YRhGa (Pnma); r²SCAN; unit-cell parameter a: 6.796 Å; lattice parameter b: 4.318 Å; c-axis length: 7.700 Å
Mg₃La₃AuIn₂ (P6̄2m); BLYP; mean density of states in a window of roughly ±0.2 eV centred on E_F: 0.913 states/eV per atom
ScZrTe (P4/nmm), In substituting for Sc, 1 in 8; PBEsol; mean density of states in a window of roughly ±0.4 eV centred on E_F: 0.793 states/eV per atom
(001)-oriented Nb₄GeSe₈ surface (F4̄3m), film thickness 10.4 Å; HSE12; ionization potential: 5.3 eV
Ni₅Ga₆ (C2/m); r²SCAN; unit-cell parameter a: 7.070 Å; lattice parameter b: 11.91 Å; c-axis length: 3.999 Å
(112̄0)-oriented Zr₄SiC₂P surface (P6̄m2), film thickness 5.0 Å; HSE06 (remark: doubtful: it includes the strain energy of another functional's geometry); surface energy γ: 2.2 J/m²
CsKS (P4/nmm), neutral K-site vacancy (V_K), 24-atom host supercell; r²SCAN+D3(BJ)-ATM; computed width of the largest electronic gap close to E_F: 2.977 eV; computed ε(lowest unoccupied) − ε(highest occupied): 0.000 eV
Y2Co3AlGe4 (P-4m2), Ga substituting for Al, 1 in 4; PBEsol; mean density of states in a window of roughly ±0.4 eV centred on E_F: 0.673 states/eV per atom; spin polarisation in the vicinity of the Fermi level: -2.62 %; largest on-site spin moment: 0.106 μB
PdPtSn4 (P4/mmm); r²SCAN; cell volume per atom: 23 Å3/atom
Al₄PAsSb₂ (Amm2); MS-PBEl; computed width of the largest electronic gap close to E_F: 0.991 eV; computed ε(lowest unoccupied) − ε(highest occupied): 0.991 eV
GaAl₂AsSb₂ (P3m1), substitutional Sn on the Al site (Sn_Al) (site 1 of 4), 1 in every 16 substituted; SCAN+rVV10 (remark: doubtful: the moment doesn't fit the electron count, so bands are partly filled on this k-mesh); total magnetization of the cell: 0.556 μB; largest on-site spin moment: 0.106 μB
LaY₂ScIn₄ (R3̄m), neutral antisite In on the Y sublattice (In_Y), 32-atom cell, chemical potentials of the pure elements; OFR2 (remark: doubtful: it includes the strain energy of another functional's geometry); formation energy: 0.5 eV
ZrPt₅Sb (P4/mmm), substitutional Hf on the Zr site (Hf_Zr), 1 in every 4 substituted; MACE-MPA-0 (machine-learned potential); substitution energy E_sub: -0.3 eV
Sc₄SbTeSe₂ (P2/m); PET-MAD-S 1.6 (machine-learned potential); cell volume per atom: 23 Å3/atom
(010)-oriented GaAlSSe₂ surface (Cc), film thickness 17.2 Å; HSE06; average nearest-neighbor distance: 2.279 Å; film thickness (nucleus to nucleus): 15.90 Å; shortest nearest-neighbor distance: 2.187 Å
MoSi₂ (molybdenum disilicide) (Pnma), (001) facet, film thickness 12.5 Å; r²SCAN; mean density of states in a window of roughly ±0.2 eV centred on E_F: 0.184 states/eV per atom
LaNi4Si2 (I4/mcm); PBEsol; C33: 251.1 GPa; C44: 35.95 GPa; Hill-averaged Poisson ratio: 0.382; isotropic aggregate V_P: 5.438 km s⁻¹; S-wave velocity of the polycrystalline material: 2.375 km s⁻¹; elastic Debye temperature θ_D: 333.6 K
Ta₄CoSi (I422); HSE06; mean density of states in a window of roughly ±0.2 eV centred on E_F: 0.709 states/eV per atom
Y₂Ni₂Sn, (010) slab, about 11 Å thick, with palladium in place of the outermost nickel; AM05; electron work function: 3.5 eV
Mg4Pd3Au (R-3m); PBEsol; formation energy from the elements: -0.7 eV/atom
KSnFBr₂ (P2₁/m), two-dimensional crystal, 2-layer; HSE06+D3; computed minimum direct band gap: 3.966 eV
orthorhombic perovskite magnesium titanate (Pnma); HSE06; conduction-band effective mass: 0.92 m0
Rb₃TaS₂Se₂ (Fmm2); PBEsol; formation energy from the elements: -1.2 eV/atom
InAuCuBi (P3m1); LDA; computed electronic band gap: 0.0 eV